Simulation summary

Within r2SCAN, Ru2Si on AlP(110) is found to have an interfacial energy of 0.424 J/m2.
Bi on ZnSe(110) was studied in r2SCAN, where its interfacial energy equals 0.572 J/m2.
the TiSi/ZnTe (001) interface was studied in r2SCAN, where its interfacial energy equals 0.919 J/m2.
Within r2SCAN, the Al/Si (100) interface is found to have an interfacial energy of 1.01 J/m2.
Within r2SCAN, the Ti2AlC/GaAs (110) interface is found to have an interfacial energy of -0.215 J/m2.
Within r2SCAN, the Sn/InP (110) interface is found to have an interfacial energy of 0.441 J/m2.
Within r2SCAN, the Hf/InAs (100) interface is found to have an interfacial energy of -0.605 J/m2.
TiC on Si(001) was studied in r2SCAN, where its interfacial energy equals 1.01 J/m2.
the W/CdSe (10-10) interface was studied in r2SCAN, where its interfacial energy equals 1.63 J/m2.
the Ti2AlC/InAs (100) interface was studied in r2SCAN, where its interfacial energy equals -0.246 J/m2.
the Zr5Si3/InGaAs2 (001) interface was studied in r2SCAN, where its interfacial energy equals 0.0292 J/m2.
the NiGa/GaAs (110) interface was studied in r2SCAN, where its interfacial energy equals 0.986 J/m2.